DFT results

Compound, System, Functional, Remark, net Bader charge on the Ga atom involved in the reaction at the transition state [e], net Bader charge on the N atom involved in the reaction at the transition state [e], net Bader charge on the C atom involved in the reaction at the transition state [e], net Bader charge on the F atom involved in the reaction at the transition state [e]
bare GaN(10-10), "etch step CF4(g) → CF3 (on 1 Ga and 1 N) + F (on 1 Ga) (CF4 breaking its C-F bond), 0.99 nm² cell", r2SCAN+rVV10, charges from the smooth valence density, 1.70, -1.46, 2.32, -0.64